First-principles data

formula	symmetry	system	theory	remark	result
CaMgS2O8	R-3	-	r2SCAN+D3(BJ)	-	ΔE_f -2.3 eV per atom
InBiSe2	R3m	-	PBEsol	-	modulus of rigidity (Hill average) 15.37 GPa; E_Hill 40.32 GPa; C11 55.11 GPa; C12 25.80 GPa; C13 25.20 GPa; C33 58.44 GPa
LaSc2Zn	P4mm	-	PET-OMat-S (machine-learned potential)	-	lowest Γ-point phonon frequency excluding acoustic modes (imaginary reported as negative) 85.95 cm-1
Sr2ScNbO6	C2/m	-	PBEsol	-	lowest Γ-point phonon frequency excluding acoustic modes (imaginary reported as negative) 61.03 cm-1; ⟨ε_∞⟩ 4.989; long-wavelength index of refraction (isotropic average) 2.234
LaAuGa3	I4mm	-	vdW-DF2	-	mean atomic volume 24 Å³ per atom
SrSn2Br5Cl	Cm	-	PBEsol	-	ΔE_f -1.4 eV per atom
Zr2MoCu	P4/mmm	-	r2SCAN	-	ΔE_f -0.1 eV per atom
InGa2B2Bi5	R3m	on the lattice of InGa2B2Sb5	PBEsol	-	DOS within ~0.2 eV of E_F 0.194 states/eV per atom
ZnTl2SiP4	I-42m	-	rev-vdW-DF2	-	calculated E_gap 0.3 eV
Na2CaMgAs2	P-4m2	-	HISS	doubtful	directionally averaged hole effective mass (harmonic mean) 1.533 m₀
K2HOCl	P2_1/m	+2% uniaxial strain along [001]	MACE-MPA-0 (machine-learned potential)	-	mean atomic volume 22 Å³ per atom
CaVO2H	P4/mmm	-	SOGGA	not the ground state; doubtful	ΔE_f -2.0 eV per atom
Ca3PtAl3Sn2	P-62m	-	TM	doubtful: it includes the strain energy of another functional's geometry	ΔE_f -0.6 eV per atom
HfTaCS	P-6m2	-	r2SCAN	-	ΔE_f -1.2 eV per atom
ζ′-Au5Sn	-	at 20 GPa	OFR2	-	DOS within ~0.2 eV of E_F 0.242 states/eV per atom
InGaTe2	P3m1	-	LDA	-	mean atomic volume 31 Å³ per atom
Ga2AlPAs2	I-4m2	+1.6% biaxial strain in the (001) plane	GFN1-xTB (tight binding)	-	elastic strain energy 3.056 meV atom⁻¹; mean in-plane normal stress in the tension-positive convention 1.281 GPa
ordered W0.5Mo0.5Ru2Cu	Amm2	-	PET-OMAD-S (machine-learned potential)	-	modulus of rigidity (Hill average) 105.4 GPa; E_Hill 281.0 GPa; Poisson's ratio (Voigt–Reuss–Hill average) 0.333; longitudinal sound velocity v_l (polycrystalline) 5.768 km/s; transverse sound velocity v_t of the polycrystalline aggregate 2.888 km/s; Debye temperature from elastic constants 406.9 K
ordered Ba0.25Sr0.75S	P4/mmm	-	LDA	-	mean atomic volume 27 Å³ per atom
MgNbPt2	P4/mmm	-	PBEsol	-	mean atomic volume 16 Å³ per atom
WNb	P21/m	-	optB86b-vdW	-	mean atomic volume 17 Å³ per atom
AgSnGaF6	P312	at 10 GPa	r2SCAN	without LO-TO splitting	highest optical phonon frequency at Γ 560 cm-1
ordered Ba0.5Sr0.5AuP	P-3m1	-	PET-OMAD-S (machine-learned potential)	-	bulk modulus B 66 GPa
BaMg2As2	P-3m1	on the lattice of BaMg2P2	r2SCAN	-	mean nearest-neighbour distance 2.765 angstrom; mean distance between the arsenic site and the 4 closest atoms 2.645 angstrom
V2S3Se	Pm	-	rVV10	-	lowest Γ-point phonon frequency excluding acoustic modes (imaginary reported as negative) 103.2 cm-1
BaSrMgTe3	Cmcm	-	DD-PBE0	-	calculated direct band gap 2.796 eV
PbCd4Te4Se	Imm2	-	WC	doubtful: it includes the strain energy of another functional's geometry	ΔE_f -0.3 eV per atom
MgLaNO	Pmc2_1	-	r2SCAN	-	m_e* 0.38 m₀
Na2LaBiSeS3	Pm	-	r2SCAN	-	⟨ε_∞⟩ 6.158; long-wavelength index of refraction (isotropic average) 2.482
YNi3Cu2	P6/mmm	-	HSE12s+SOC	-	DOS within ~0.2 eV of E_F 0.404 states/eV per atom
Na2MgZrSe4	P2/m	-	HSE06	-	calculated E_gap 1.5 eV
Cu3AsSe4	P-43m	at 0.5 GPa	LDA	-	lowest Γ-point phonon frequency excluding acoustic modes (imaginary reported as negative) 59.10 cm-1